## NaAlGeO4 (I-4, tetragonal), (110) surface
DFT (r2SCAN) results
remark: perhaps lowered by a distortion
specific surface energy: 1.25 J m⁻²

## niobium sulfide (Nb3S4) (Pnnm, orthorhombic), (310) surface
r²SCAN+rVV10 results
specific surface energy: 1.49 J m⁻²

## Mg32TeSe25S6 (R3m, rhombohedral), (10-11) surface
DFT (r2SCAN) results
specific surface energy: 0.40 J m⁻²

## strontium copper oxide (SrCu2O3) (Cmmm, orthorhombic), (021) surface
r²SCAN+U results
specific surface energy: 0.98 J m⁻²

## Ba3Sn(PF6)8 (Cm, monoclinic), (001) surface
r²SCAN+rVV10 results
specific surface energy: 0.19 J m⁻²

## LiCd12Zn3HTe15 (R3m, rhombohedral), (31-42) surface
DFT (r2SCAN) results
remark: perhaps lowered by a distortion
specific surface energy: 0.35 J m⁻²

## cesium palladium iodide (Cs8PdI6) (I4/mmm, tetragonal), (111) surface
r²SCAN+rVV10 results
specific surface energy: 0.22 J m⁻²

## intermetallic MgNiGa (P4/nmm, tetragonal), (001) surface
DFT (r2SCAN) results
specific surface energy: 0.68 J m⁻²

## CsNbTeO6 (P312, trigonal), (0001) surface
DFT (r2SCAN) results
remark: may be polar
specific surface energy: 0.79 J m⁻²

## hafnium titanium telluride (Hf2TiTe2) (I4/mmm, tetragonal), (001) surface
r²SCAN+D4 results
specific surface energy: 0.16 J m⁻²

## ordered Mg0.75Zn0.25O (I4/mmm, tetragonal), (001) surface
DFT (r2SCAN) results
specific surface energy: 1.02 J m⁻²

## ZnAlGe2Te5 (P3m1, trigonal), (0001) surface
r²SCAN+rVV10 results
specific surface energy: 0.17 J m⁻²

## intermetallic Sr8PtBi5 (I-4, tetragonal), (130) surface
r²SCAN+rVV10 results
specific surface energy: 0.62 J m⁻²

## LaCuSb2 (P4/nmm), (102) surface
DFT-PBEsol results
specific surface energy: 0.86 J m⁻²

## Ag2Hg2InV3O12 (Cc), (010) surface
DFT (r2SCAN) results
specific surface energy: 0.57 J m⁻²

## B5CN4 (Pmma, orthorhombic), (013) surface
DFT-PBEsol results
specific surface energy: 3.26 J m⁻²

## In2Ge2S5 (Pna2_1, orthorhombic), (100) surface
DFT (r2SCAN) results
remark: perhaps lowered by a distortion
specific surface energy: 0.34 J m⁻²

## ordered WSe1.5S0.5 (R3m, rhombohedral), (11-20) surface
DFT (r2SCAN) results
specific surface energy: 1.18 J m⁻²

## vanadium cobalt zinc silicide (V12Co8ZnSi3) (R-3m, rhombohedral), (11-20) surface
DFT (r2SCAN) results
specific surface energy: 2.52 J m⁻²

## Y2Mg7 (R3m), (10-10) surface
DFT (r2SCAN) results
specific surface energy: 0.82 J m⁻²

## Mg15BeSi16As24P8 (P1, triclinic), (10-1) surface
DFT (r2SCAN) results
specific surface energy: 0.88 J m⁻²

## Ge2SiSe4Br4 (P222_1, orthorhombic), (012) surface
r²SCAN+rVV10 results
specific surface energy: 0.10 J m⁻²

## ordered Ge0.4375Si0.5625 (P1, triclinic), (010) surface
DFT (r2SCAN) results
specific surface energy: 1.39 J m⁻²

## ordered Ga0.875Al0.125Sb (F-43m, cubic), (311) surface
r²SCAN+rVV10 results
specific surface energy: 0.77 J m⁻²